Q: What does r2SCAN+rVV10 give for one HF molecule on free-standing monolayer h-BN with a ten-atom hole (two fused rings) whose 8 rim atoms each carry one H (at the saddle point for crossing the sheet, with one of the relaxed defect's two inequivalent sides defined as upper)?
A: The harmonic frequency of the adsorbate's highest mode (frozen substrate) is 3784 cm-1, the frozen-sheet ν̃_harm of the 2nd highest guest mode is 454 cm-1, the 3rd highest harmonic vibrational frequency of the guest (sheet fixed) is 192 cm-1 and the 4th highest normal-mode frequency of the guest in the harmonic, frozen-sheet approximation is 145 cm-1.

Q: What does r2SCAN+rVV10 give for one C atom on free-standing monolayer h-BN with a single B vacancy (where it lands)?
A: The harmonic frequency of the adsorbate's highest mode (frozen substrate) is 1106 cm-1, the frozen-sheet ν̃_harm of the 2nd highest guest mode is 1105 cm-1 and the 3rd highest harmonic vibrational frequency of the guest (sheet fixed) is 409 cm-1.

Task: estimate the r2SCAN+rVV10 result for a lone NH3 molecule on substrate-free graphene with a C6 ring vacancy whose 6 perimeter carbon sites are occupied by nitrogen (transition-state structure for through-plane transport).
Answer: 7th highest normal-mode frequency of the guest in the harmonic, frozen-sheet approximation 604 cm-1, 8th highest normal-mode frequency of the guest in the harmonic, frozen-sheet approximation 419 cm-1, 9th highest normal-mode frequency of the guest in the harmonic, frozen-sheet approximation 291 cm-1, 10th highest normal-mode frequency of the guest in the harmonic, frozen-sheet approximation 283 cm-1, 11th highest normal-mode frequency of the guest in the harmonic, frozen-sheet approximation 271 cm-1 and imag. freq. along the path (fixed sheet) 171 cm-1